First-principles data

PBE+D3(BJ) predicts that Ga4TeSe2S in P3m1 has an electron effective mass of 0.12 electron masses. GGA-PBEsol gives Y2ScGaN4 in R3m an electron effective mass of 0.29 electron masses. GGA-PBE gives CdNa2Se2O6 in R-3m an electron effective mass of 0.62 electron masses. DFT-LDA predicts that Al2Sc3InN6 in Cm (at the lattice parameters of InGa3Al2N6) has an electron effective mass of 0.43 electron masses. r²SCAN predicts that PbSrTl2I6 in C2/m (under biaxial strain of -4.5% in the (001) plane) has an electron effective mass of 0.35 electron masses. GLLB-SC predicts that HfSi2O6 in C222 has an electron effective mass of 0.61 electron masses. r²SCAN+D3(BJ) predicts that Al2YLaO6 in I-42m (+3% equibiaxial strain in (100), other strain components zero) has an electron effective mass of 0.66 electron masses. GGA-PBEsol predicts that wolframite-type zinc tungstate has an electron effective mass of 1.27 electron masses. r²SCAN gives CaF2 in Fm-3m (+1% biaxial strain in the (111) plane) an electron effective mass of 0.56 electron masses. r²SCAN+rVV10 gives YSb3Te6 in R3m an electron effective mass of 0.31 electron masses. DFT-LDA predicts that Ba2SrTi3O9 in Pm (+1.6% biaxial strain in the (001) plane) has an electron effective mass of 0.72 electron masses. GGA-PBEsol predicts that colquiriite-type CrCaLiF6 (remark: doubtful) has an electron effective mass of 5.65 electron masses.